Simulation summary

[r²SCAN] fcc-Ir(111) + 1 Al adatom/cell, A = 102 Å² per surface cell: mean Ir–Al bond distance across the interface between added atoms and substrate = 2.43 angstrom